MoCo2Ir (Cmcm) by r2SCAN -> Co quadrupolar coupling constant CQ (absolute value) 20.8 MHz, highest NQR transition frequency for Co 4.09 MHz